DFT results

Calculations on TiAl3-type Pt3V (+3% (100) biaxial strain, out-of-plane dimension fixed) with PBEsol+DMFT yield a largest persistent d-electron local moment in the paramagnet of 0.791 μB, a largest instantaneous d-shell magnetic moment of 2.039 μB and a quasiparticle mass enhancement of 1.502.
With PBEsol+DMFT, we obtain for cubic cesium rubidium rhodium chloride Cs2RbRhCl6 (Fm-3m, cubic) ([110], [001] shear strain component = +4.5%) a largest persistent d-electron local moment in the paramagnet of 0.035 μB and a largest instantaneous d-shell magnetic moment of 1.082 μB.
With PBEsol+DMFT, we obtain for rhombohedral vanadium gallium fluoride VGaF6 (R-3, rhombohedral) a largest persistent d-electron local moment in the paramagnet of 1.969 μB and a largest instantaneous d-shell magnetic moment of 2.082 μB.
With PBEsol+DMFT, we obtain for tetragonal intermetallic Hf2MoIn (P4/mmm, tetragonal) a largest persistent d-electron local moment in the paramagnet of 0.085 μB, a largest instantaneous d-shell magnetic moment of 1.679 μB and a quasiparticle mass enhancement of 1.045.
With PBEsol+DMFT, we obtain for cubic intermetallic LiYPdSn (F-43m, cubic) a largest persistent d-electron local moment in the paramagnet of 0.008 μB and a largest instantaneous d-shell magnetic moment of 0.736 μB.
With PBEsol+DMFT, we obtain for tetragonal intermetallic MnRh2Al3 (P4/mmm, tetragonal) a largest persistent d-electron local moment in the paramagnet of 2.434 μB and a largest instantaneous d-shell magnetic moment of 2.878 μB.
Calculations on cubic intermetallic WNi3 (Pm-3n, cubic) with PBEsol+DMFT yield a largest persistent d-electron local moment in the paramagnet of 0.009 μB, a largest instantaneous d-shell magnetic moment of 1.041 μB and a quasiparticle mass enhancement of 1.142.
With PBEsol+DMFT, we obtain for cubic intermetallic ZnTiIrGa (F-43m, cubic) a largest persistent d-electron local moment in the paramagnet of 0.000 μB and a largest instantaneous d-shell magnetic moment of 1.609 μB.
With PBEsol+DMFT, we obtain for 1T-VSe2 (P-3m1) (+2% uniaxial strain along [0001]) a largest persistent d-electron local moment in the paramagnet of 0.618 μB, a largest instantaneous d-shell magnetic moment of 1.926 μB and a quasiparticle mass enhancement of 1.607.
With PBEsol+DMFT, we obtain for Ni2SnO4 (Fd-3m) (on the lattice of Ni2GeO4) a largest persistent d-electron local moment in the paramagnet of 1.837 μB and a largest instantaneous d-shell magnetic moment of 1.882 μB.
With PBEsol+DMFT, we obtain for tetragonal yttrium ruthenium germanide YRuGe3 (I4mm, tetragonal) a largest persistent d-electron local moment in the paramagnet of 0.042 μB, a largest instantaneous d-shell magnetic moment of 1.427 μB and a quasiparticle mass enhancement of 1.050.
With PBEsol+DMFT, we obtain for NaNbOCl4 (C2) a largest persistent d-electron local moment in the paramagnet of 0.000 μB and a largest instantaneous d-shell magnetic moment of 1.467 μB.
With PBEsol+DMFT, we obtain for Nb6SbAl (Pm-3) a largest persistent d-electron local moment in the paramagnet of 0.147 μB, a largest instantaneous d-shell magnetic moment of 1.741 μB and a quasiparticle mass enhancement of 1.123.
Calculations on cubic intermetallic WCo2 (Fd-3m, cubic) with PBEsol+DMFT yield a largest persistent d-electron local moment in the paramagnet of 0.341 μB, a largest instantaneous d-shell magnetic moment of 1.516 μB and a quasiparticle mass enhancement of 1.435.
Calculations on tetragonal cobalt palladium copper nitride CoPdCu2N (P4/mmm, tetragonal) (biaxial ε∥ = -1.5%, (001) plane) with PBEsol+DMFT (remark: doubtful: differences from other cells or methods may come from unequal k-meshes, smearings or other settings) yield a largest persistent d-electron local moment in the paramagnet of 1.336 μB and a largest instantaneous d-shell magnetic moment of 1.683 μB.
With PBEsol+DMFT, we obtain for orthorhombic ruthenium carbide Ru2C (Pnnm, orthorhombic) (cell parameters taken from Co2C) a largest persistent d-electron local moment in the paramagnet of 0.108 μB, a largest instantaneous d-shell magnetic moment of 1.539 μB and a quasiparticle mass enhancement of 1.148.